Computed values

Within r2SCAN, Tc on Ga's site in InGaZnO4 [P2/m] (with its cations ordered, in its lowest form at each charge) (remark: the supercell may bias an open shell's anisotropy; not checked against measurements) is found to have a ∂E^f/∂ε<sub>biax</sub>, (001) plane, tensile ε > 0, q = +1, E<sub>F</sub> = VBM of 9 meV/% and a first derivative of the defect formation energy with respect to tensile strain, [100] uniaxial stress, q = +1, Fermi level pinned at the top of the valence band of 38 meV/%.